| Crystal | Symmetry | Case | Method | Remark | Overall reaction energy, normalized per atom removed [eV] |
|---|---|---|---|---|---|
| fluorinated (10$\bar{1}$0) facet of wurtzite-phase ZnO carrying 11.9 F per square nanometre | - | reaction Zn* + 2 F* + H2(g) → Zn vacancy + ZnHF(g) + HF(g) at a top Zn atom (originally bonded to 4 F and 1 O), 1.34 nm² cell | HSE06-D3(BJ)//r2SCAN+rVV10 | r2SCAN+rVV10 missed its lab check on which materials etch; the surface is metastable, as it has a lower form | 2.74 |
| amorphous AlOF | - | reaction Al* + 3 F* + 3 Ga(NMe2)3(g) → Al vacancy + Al(NMe2)3(g) + 3 GaF(NMe2)2(g) at a top Al atom (originally bonded to 4 F and 2 O), in a rebuilt form of the surface, 1.39 nm² cell | r2SCAN+rVV10 | this method missed its lab check on which materials etch; one site of one small amorphous model | 6.56 |
| F-covered monoclinic ZrO$_{2}$($\bar{1}$11), 18.0 F atoms/nm² | - | reaction Zr* + 4 F* + 4 SiBr4(g) → Zr vacancy + ZrBr4(g) + 4 SiFBr3(g) at a top Zr atom (originally bonded to already come out onto the surface, 6.4 Å from its site, and has 6 F), in a rebuilt form of the surface, 1.33 nm² cell | ωB97M-V//r2SCAN+rVV10 | r2SCAN+rVV10 missed its lab check on which materials etch; the surface has many rebuilt forms, and lower ones may exist; the surface is metastable, as it has a lower form | 1.24 |
| a-HfO$_{2}$ surface, F surface density 6.7 nm⁻² | - | reaction Hf* + 4 F* + PMe3(g) → Hf vacancy + HfF4(PMe3)(g) at a top Hf atom (originally bonded to 5 F and 1 O), 1.19 nm² cell | HSE06-D3(BJ)//r2SCAN+rVV10 | not checked against measurements; one patch of a glass that a learned potential made; the surface is metastable, as it has a lower form | 3.01 |
| (110) NiF$_{2}$ | - | reaction Ni* + 2 F* + 2 SiCl4(g) → Ni vacancy + NiCl2(g) + 2 SiFCl3(g) at a top Ni atom (originally bonded to 5 F), 1.20 nm² cell | ωB97M-V//r2SCAN+rVV10 | r2SCAN+rVV10 missed its lab check on which materials etch | 3.49 |
| bulk InF3 | R-3c | etch reaction InF3(s) + 2 HCOOH(g) → InF(HCOO)2(g) + 2 HF(g) | ωB97M-V//r2SCAN+rVV10 | only r2SCAN+rVV10 has a lab check's verdict | 2.44 |
| a-Al$_{2}$O$_{3}$ surface, F surface density 7.2 nm⁻² | - | reaction Al* + 3 F* + 2 SiCl4(g) → Al vacancy + AlFCl2(g) + 2 SiFCl3(g) at a top Al atom (originally bonded to 2 O and 2 F), 1.11 nm² cell | HSE06-D3(BJ)//r2SCAN+rVV10 | r2SCAN+rVV10 missed its lab check on which materials etch; one patch of a glass that a learned potential made; the surface is metastable, as it has a lower form | 2.65 |
| (10$\bar{1}$4) NiCl$_{2}$ | - | reaction Ni* + 2 Cl* + CH3SH(g) → Ni vacancy + NiCl(SCH3)(g) + HCl(g) at a top Ni atom (originally bonded to 5 Cl), 1.44 nm² cell | HSE06-D3(BJ)//r2SCAN+rVV10 | r2SCAN+rVV10 missed its lab check on which materials etch | 3.70 |
| (100) surface of β-ZrF$_{4}$ with one ZrF$_{4}$ unit added | - | reaction Zr* + 4 F* + 4 Al(CH3)3(g) → Zr(CH3)4(g) + 4 AlF(CH3)2(g) at the added Zr atom (originally bonded to 6 F), 1.54 nm² cell | r2SCAN+rVV10 | this method missed its lab check on which materials etch | 3.36 |
| bare bixbyite In$_{2}$O$_{3}$(111) surface | - | reaction In* + 3 HCl(g) + 2 pyridine(g) → In vacancy holding 3 H + InCl3(py)2(g) (py = pyridine) at a top In atom (originally bonded to 5 O), 1.78 nm² cell | ωB97M-V//r2SCAN+rVV10 | not checked against measurements | -3.67 |
| YF3(010) | - | reaction Y* + 3 F* + 3 Hhfac(g) → Y vacancy + Y(hfac)3(g) + 3 HF(g) at a top Y atom (originally bonded to 8 F), 1.66 nm² cell | HSE06-D3(BJ)//r2SCAN+rVV10 | r2SCAN+rVV10 missed its lab check on which materials etch | 4.10 |
| SnF4(001) | - | reaction Sn* + 4 F* + HCl(g) → Sn vacancy + SnF3Cl(g) + HF(g) at a top Sn atom (originally bonded to 6 F), 1.65 nm² cell | ωB97M-V//r2SCAN+rVV10 | r2SCAN+rVV10 missed its lab check on which materials etch | 3.85 |